* amorphous HfO2 surface bearing 6.7 OH groups per nm², reaction OH* + OctPO3H2 → C8H18O3P* + H2O (with further changes of bonds; OctPO3H2 = octylphosphonic acid), 2.39 nm² cell: HSE06-D3(BJ)//r²SCAN+rVV10 (remark: not checked against measurements; one patch of a glass that a learned potential made; other bonds change too) net reaction energy with reactants and products at infinite separation -2.73 eV
* bare TiN(100) surface, reaction [C2H2N3]* + Mo(CO)6 → [C2H2N3]Mo(CO)5* + CO at a full inhibitor layer of 1,2,4-triazole (bound by triazole → C2H2N3* + ½ H2; 5.6 per nm²), 1.78 nm² cell: optB88-vdW//r²SCAN+rVV10 (remark: not checked against measurements) E(adsorbed products) − E(separated reactants) -0.38 eV, net reaction energy with reactants and products at infinite separation -0.11 eV
* W(110) (clean surface), reaction [C6H6N]* + WF6 → F* + [C6H6N]WF5* at a full inhibitor layer of aniline (bound by aniline → C6H6N* + ½ H2; 2.7 per nm²), 1.48 nm² cell: optB88-vdW//r²SCAN+rVV10 (remark: not checked against measurements) E(adsorbed products) − E(separated reactants) -0.93 eV
* Cu(111) (clean surface), reaction Si(NCO)4 → Si(NCO)3* + NCO* at a full inhibitor layer of butanethiol (bound by BuSH → C4H9S* + ½ H2; 6.1 per nm²), less one molecule per cell,, 1.48 nm² cell: r²SCAN+rVV10 (remark: not checked against measurements) E(adsorbed products) − E(separated reactants) 0.86 eV
* Ru(0001) (clean surface), reaction Ru(tmm)(CO)3 → Ru(tmm)(CO)2* + CO* (Ru(tmm)(CO)3 = tricarbonyl(trimethylenemethane)ruthenium) at a full inhibitor layer of diethyl disulfide (bound by Et2S2 → 2 C2H5S*; 2.5 per nm²), 1.57 nm² cell: rev-vdW-DF2//r²SCAN+rVV10 (remark: not checked against measurements; the inhibitors move aside, over an unknown barrier) E(adsorbed products) − E(separated reactants) -0.74 eV
* Si(100)-2×1:H, with a single H on every dimer atom, reaction Si-H* + Mo(NtBu)2(NMe2)2 → Si-Mo(NtBu)2(NMe2)* + HNMe2 (Mo(NtBu)2(NMe2)2 = bis(tert-butylimido)bis(dimethylamido)molybdenum), 2.36 nm² cell: HSE06-D3(BJ)//r²SCAN+rVV10 (remark: not checked against measurements) net reaction energy with reactants and products at infinite separation -0.80 eV
* hydroxylated rutile SnO2(110), with 4.7 terminal OH and 4.7 bridging OH per nm², reaction O-H* + Ru(dmbd)(CO)3 → O-Ru(CO)3(dmbd·H)* (Ru(dmbd)(CO)3 = tricarbonyl(2,3-dimethylbutadiene)ruthenium), 1.29 nm² cell: rev-vdW-DF2//r²SCAN+rVV10 (remark: not checked against measurements; other bonds change too; sensitive to the slab's thickness) E(adsorbed products) − E(separated reactants) -0.19 eV
* bare cubic TaN(100), distorted, reaction HfCp(OMe)3 → Hf(C5H5)(OMe)2* + OMe* (HfCp(OMe)3 = (cyclopentadienyl)trimethoxohafnium), 1.54 nm² cell: RPBE//r²SCAN+rVV10 (remark: not checked against measurements; a structure isn't fully relaxed; its electronic state is in doubt; the ideal slab's distortion is peculiar to this cell) ΔE_rxn (separated reactants → adsorbed products, surface annealed) -0.70 eV
* α-cristobalite SiO2(101) with 4.9 Si-H per nm², reaction Si-H* + Ru(PhEt)(Et-chd) → Si-Ru(Et-chd)(PhEt·H)* (Ru(PhEt)(Et-chd) = (1-ethyl-1,4-cyclohexadiene)(ethylbenzene)ruthenium), 1.63 nm² cell: ωB97M-V//r²SCAN+rVV10 (remark: not checked against measurements; the path runs on past a lower product) ΔE_rxn (separated reactants → adsorbed products, surface annealed) 0.36 eV
* a-Si3N4 slab terminated by NH2 (4.3 nm⁻²) and NH (4.3 nm⁻²), reaction Ir(MeCp)(chd) → Ir(MeCp)* + chd (Ir(MeCp)(chd) = (1,3-cyclohexadiene)(methylcyclopentadienyl)iridium), 1.16 nm² cell: HSE06-D3(BJ)//r²SCAN+rVV10 (remark: not checked against measurements; its edge-sharing tetrahedra may be unusually reactive; one patch of a glass that a learned potential made; the slab has a lower form) E(adsorbed products) − E(separated reactants) 1.56 eV, net reaction energy with reactants and products at infinite separation 2.05 eV, desorption energy E_des of the gas-phase product 0.49 eV
* wurtzite-structure (B4) CoO(0001) with 5.7 bridging OH per nm², standing in for the native oxide of cobalt, reaction O-H* + Hf(NMe2)4 → O-Hf(NMe2)3* + HNMe2 (Hf(NMe2)4 = tetrakis(dimethylamido)hafnium) at a full inhibitor layer of (dimethylamino)trimethylsilane (bound by SiMe3(NMe2) + H* → SiC3H9* + C2H7N; 2.8 per nm²), 1.40 nm² cell: HSE06-D3(BJ)//r²SCAN+rVV10 (remark: not checked against measurements; a product has no bond to the surface, and might desorb; a surface atom is drawn up, over an unknown barrier) net reaction energy with reactants and products at infinite separation 1.67 eV
* amorphous Al2O3 surface bearing 7.2 OH groups per nm², reaction O-H* + SiHCl3 → O-SiHCl2* + HCl, 1.11 nm² cell: ωB97M-V//r²SCAN+rVV10 (remark: not checked against measurements; one patch of a glass that a learned potential made; other bonds change too; the slab has a lower form) E(adsorbed products) − E(separated reactants) -1.51 eV
* amorphous WO3 with 4.1 OH per nm² (a model of tungsten's native oxide), carrying the product of Mo(C6H6)2 → Mo(C6H6)* + C6H6, reaction Mo(C6H6)* + H2 → MoH(C6H6·H)*, 1.46 nm² cell: optB88-vdW//r²SCAN+rVV10 (remark: not checked against measurements; one patch of a glass that a learned potential made; the path runs on past a lower product; the precursor's own reaction is doubtful; the reference surface relaxed to a lower form; the surface rearranged as it relaxed) E(adsorbed products) − E(separated reactants) 0.88 eV
* O-precovered Mo(110) (θ = 0.5 ML, threefold hollows, 2×1 structure), reaction HfCl4 → HfCl3* + Cl* at a full inhibitor layer of aniline (bound by aniline → C6H6N* + ½ H2; 3.9 per nm²), less one molecule per cell,, 1.82 nm² cell: optB88-vdW//r²SCAN+rVV10 (remark: not checked against measurements) E(adsorbed products) − E(separated reactants) -1.08 eV